Simulation summary

According to HSE06 on r²SCAN geometries, an In atom (neighbours O at 2.04, 2.13, 2.22, 2.25 and 2.34 Å; nearest metal Zn at 3.11 Å; 4.52 Å from the defect) at an O vacancy (charge +1; the missing O was bonded to 2 In and 2 Zn; nearest metals Zn at 1.8 Å, Zn at 1.9 Å, In at 2.0 Å, In at 2.4 Å and Ga at 3.7 Å) in a-In–Ga–Zn–O with cation ratio In:Ga:Zn = 2:1:1 (remark: not checked against measurements; a learned potential made the glass; it may ionize in a larger cell; this method's Ga and In couplings were 30 to 70% too small in two measured radicals; the isotropic part lacks core polarization; this form is never the stable one in HSE06) has an isotropic part of the ¹¹⁵In hyperfine tensor of 327 MHz, a principal hyperfine parameter A_ii of ¹¹⁵In (smallest in magnitude) of 321 MHz, an intermediate-magnitude principal value of the ¹¹⁵In hyperfine tensor of 321 MHz and a principal value of A(¹¹⁵In) with the largest magnitude of 339 MHz.

At the optB86b-vdW on r²SCAN geometries level, Ru impurity in MoSi2 (moly disilicide) [#139] (rich limits set by the pure elements or spontaneous vacancies, ignoring other compounds) (remark: the same calculation in r2SCAN missed its lab check; may not be converged with the cell's size; this route is in doubt) shows an equilibrium activation energy for diffusion by the Mo vacancy mechanism, relative to its most stable site (Mo-rich limit) of 9.32 eV and an equilibrium activation energy Q for diffusion via Mo vacancies in the Si-rich limit, measured from its lowest-energy site of 7.94 eV.

According to CCSD(T)//ωB97X-D3(BJ), gaseous disilazane has an IE_v of 9.88 eV and an adiabatic ionization energy of 9.33 eV.

At the r²SCAN+rVV10 level, a Pt atom (bonded to 8 C) of intact adsorbed Pt(MeCp)Me3 on bare alpha-Al2O3 (0001) (coverage 0.73 per nm²) shows a shortest Pt-C bond distance of 2.05 Å, a largest bonded Pt–C distance of 2.39 Å and a height above the topmost non-hydrogen atom of the adsorbate-free surface of 4.7 Å.

According to BEEF-vdW on rescaled rev-vdW-DF2 geometries, one Hf atom filling a monovacancy 2.1 Å beneath the Mo(110) surface (remark: the same calculation in rev-vdW-DF2 missed its lab check on pure metals) has a formation energy of substitutional Hf on the Mo site (referenced to the elemental solids) of -0.40 eV and a segregation energy relative to the equivalent site 4.4 Å below the surface (negative if this site is favored) of 0.07 eV.

According to DFT-r2SCAN, an O atom (bonded to 1 In, 1 Ga and 2 Zn; 3.83 Å from the defect) at an O vacancy holding one H (charge -1; as H on metal; the missing O was bonded to 2 In, 1 Ga and 1 Zn; nearest metals In at 2.1 Å, Zn at 2.1 Å, Ga at 2.1 Å, In at 2.2 Å and Zn at 3.3 Å) in amorphous In-Ga-Zn oxide (In:Ga:Zn = 2:1:3) (remark: such values missed their lab check; a learned potential made the glass; metals trap two of the electrons, and in HSE06 such forms are almost never as stable as charge +1; includes a lasting rearrangement of the glass) has a C_Q (e²qQ/h) of ¹⁷O of 3.43 MHz and an electric field gradient asymmetry parameter of 0.39.

According to r²SCAN+rVV10, a freestanding (100)-oriented monoclinic ZrO2 (P21/c) thin film with a thickness of 6 cation layers (with 1 × (O added as a peroxide) on each face per 28 Å² cell) (remark: not checked against measurements) has a diagonal component of the surface stress tensor along the 5.23 Å cell edge (tension positive) of 0.63 N/m, a surface stress perpendicular to the 5.23 Å cell edge (tensile positive) of -1.17 N/m and a magnitude of the surface shear stress along the 5.23 Å cell edge of 0.08 N/m.

According to PW6B95-D3(BJ)//ωB97X-D3(BJ), the exit-channel complex of the gas-phase TiF4 + H → TiF3 + HF abstraction (doublet) (remark: not checked against measurements) has a relative enthalpy at 298 K (vs. separated reactants) of -67.3 kJ/mol.

At the ωB97M-V//ωB97X-D3(BJ) level, the formation of the CHF2CHF⁺/F⁻ ion pair in electron collisions with free CHF2CHF2 molecules (parent molecule: 1,1,2,2-tetrafluoroethane) (remark: not checked against measurements) shows a thermodynamic energy threshold E_thr at 0 K of 10.93 eV.

At the r²SCAN+rVV10 level, the reaction F(g) → F(surface) on monolayer MoS2, after adsorbing 2.9 F per nm² (1.40 nm² cell) (remark: not checked against measurements; a rebuilt layer, which a real surface needn't reach; its electronic state is in doubt) shows a ΔE_r averaged over coverage from 0 to this value of -2.22 eV.

According to PBEsol ΔSCF on r²SCAN+rVV10 geometries, an N atom (in N2O; bonded to N and O) of reacted N2O (turned into CH3N2O (with CH3 from the slab, on Si)) on α-cristobalite SiO2(101) slab terminated by 2.4 Me3SiO and 2.4 OH groups per nm² of surface (coverage 0.61 per nm²) (remark: not checked against measurements; one of several forms of this termination; other products may be lower) has a core-level N 1s binding-energy shift (relative to N bonded to N and O in gaseous N2O) of -5.64 eV.

According to DFT-r2SCAN, an O atom (bonded to 1 In and 2 Ga; 3.98 Å from the defect) at an O vacancy (charge +2; the missing O was bonded to 2 In and 2 Ga; nearest metals Ga at 2.0 Å, Ga at 2.3 Å, In at 2.5 Å, In at 2.5 Å and Ga at 3.0 Å) in InGaZnO4 (amorphous, quench rate = 3 K/ps) (remark: such values missed their lab check; a learned potential made the glass) has a C_Q (e²qQ/h) of ¹⁷O of 5.15 MHz and an electric field gradient asymmetry parameter of 0.44.